Simulation summary

rhombohedral Zr2B [R3m, No. 160]; DFT-PBEsol; formation energy -0.50 eV/atom
orthorhombic Sn3GeS4Se4 [P222, No. 16]; rVV10; formation energy -0.27 eV/atom
Hg2Zn2STe3 [Cm]; r2SCAN-L (remark: doubtful: it includes the strain energy of another functional's geometry); formation energy -0.33 eV/atom
Sc6SbSe5 [C2/m]; DFT-r2SCAN; formation energy -1.70 eV/atom
orthorhombic IrMoRe2Ta4 [Pmmm, No. 47]; DFT-PBEsol; formation energy -0.37 eV/atom
orthorhombic VMnSb2O8 [Cmmm, No. 65]; DFT-r2SCAN; formation energy -1.90 eV/atom
In3Ga3S2Te4 [Cm]; rVV10; formation energy -0.37 eV/atom
triclinic Zr3Lu4O12 [P1, No. 1]; DFT-HSE06; formation energy -3.67 eV/atom
monoclinic Sn2HfCa3N6 [C2/m, No. 12]; DFT-PBEsol; formation energy -0.94 eV/atom
orthorhombic Cu4AgPt2Ni [Pmm2, No. 25]; DFT-r2SCAN; formation energy -0.03 eV/atom
hexagonal CuHf6Te2 [P-62m, No. 189]; DFT-r2SCAN; formation energy -0.42 eV/atom
tetragonal PtMgBaGe2 [I-4m2, No. 119]; r2SCAN+SOC (remark: doubtful: it includes the strain energy of another functional's geometry); formation energy -0.64 eV/atom
triclinic Ti2ZrHf3S4Se8 [P1, No. 1]; HSE06+D3(BJ) (remark: doubtful: it includes the strain energy of another functional's geometry); formation energy -1.54 eV/atom
hexagonal HgMgI2 [P6_3/mmc, No. 194]; DFT-r2SCAN; formation energy -0.96 eV/atom
hexagonal Mg3Ba [P6_3/mmc, No. 194]; DFT (LDA) (remark: doubtful: it includes the strain energy of another functional's geometry); formation energy 0.01 eV/atom
monoclinic Fr5Br2I3 [C2/m, No. 12]; r2SCAN+rVV10 (remark: doubtful: it includes the strain energy of another functional's geometry); formation energy -1.97 eV/atom
tetragonal V2InYO8 [I-4m2, No. 119]; TM (remark: doubtful: it includes the strain energy of another functional's geometry); formation energy -2.56 eV/atom
rhombohedral SnCu2Cl6 [R3, No. 146]; r2SCAN+D3(BJ); formation energy -0.93 eV/atom
tetragonal Ga4Co5Mg [P4/mmm, No. 123]; MACE-MPA-0 (machine-learned potential); formation energy -0.23 eV/atom
orthorhombic Al2AgCo [Cmme, No. 67]; DFT-HSE06; formation energy -0.09 eV/atom
monoclinic SnSrSeS [Cm, No. 8]; DFT-PBEsol; formation energy -1.29 eV/atom
orthorhombic Y8O3N [C222, No. 21]; DFT-PBEsol; formation energy -1.82 eV/atom
tetragonal Ru4WTa5 [P4/mmm, No. 123]; r2SCAN+SOC (remark: doubtful: it includes the strain energy of another functional's geometry); formation energy -0.33 eV/atom
tetragonal Zn4AuCa5 [P4/mmm, No. 123]; DFT-PBEsol; formation energy -0.31 eV/atom